Simulation summary

| crystal | symmetry | case | method | remark | density of states within about 0.2 eV of the Fermi energy [states/eV per atom] |
|---|---|---|---|---|---|
| (10-10) Mo2PtC surface | P-3m1 | 5.0 Å slab | DFT (PBEsol) | doubtful | 0.793 |